Calculated properties

formula & space group & case & method & remark & energy of substitution [eV] \\
\hline
Pb7SnS6Se2 & P-1 & Ge substituting for Pb (next to 5 S and 1 Se), 1 in 14 & HSE & doubtful: it includes the strain energy of another functional's geometry & 0.90 \\
Ti4BN2 & Cmcm & arsenic substitutional on nitrogen, 1 in 12 & TM & doubtful: it includes the strain energy of another functional's geometry & 4.97 \\
Al9NbTi2 & I4/mmm & vanadium substitutional on titanium, 1 in 8 & MACE-MPA-0 (machine-learned potential) & - & 0.60 \\
stannite Cu2CdSiTe4 & I-42m & Pd substituting for Cu, 1 in 8 & GGA-PBEsol & - & 0.21 \\
SiGe & Pnnm & phosphorus substitutional on germanium, 1 in 16 & PET-OMAD-S (machine-learned potential) & - & 0.20 \\
Al3Rh & P42/mnm & iron substitutional on rhodium, 1 in 8 & GGA-PBEsol & - & 1.01 \\
La2MgGeO6 & R-3 & indium substitutional on germanium, 1 in 4 & optB86b-vdW & doubtful: it includes the strain energy of another functional's geometry & 3.37 \\
Hf2O & Pnnm & Se substituting for O, 1 in 8 & MACE-MPA-0 (machine-learned potential) & - & 5.03 \\
AlGaZnS4 & I-4 & bismuth substitutional on zinc, 1 in 5 & MACE-MPA-0 (machine-learned potential) & - & 2.13 \\
LiNbO3 & Pm & Hf substituting for Nb, 1 in 6 & PET-OMat-S (machine-learned potential) & - & -0.51 \\
Na2GaI3 & Immm & S substituting for I (site 2 of 2), 1 in 27 & PET-OMat-S (machine-learned potential) & - & 0.70 \\
Al6P5Sb & P3m1 & S substituting for P (site 5 of 5), 1 in 15 & WC & doubtful: it includes the strain energy of another functional's geometry & 0.15 \\
ZrHfC & P3m1 & nitrogen substitutional on carbon, 1 in 9 & DFT-LDA & doubtful: it includes the strain energy of another functional's geometry & -2.57 \\
Y8GeP3Se4 & R-3m & sulfur substitutional on phosphorus, 1 in 6 & HSE & doubtful: it includes the strain energy of another functional's geometry & -0.49 \\
AlGaIn2As4 & Pm & tellurium substitutional on arsenic (next to 1 Ga and 3 In), 1 in 16 & r²SCAN & - & 0.90 \\
MoAl5 & R-3c & Hg substituting for Al (next to 9 Al and 3 Mo), 1 in 40 & DFT-LDA & doubtful: it includes the strain energy of another functional's geometry & 0.86 \\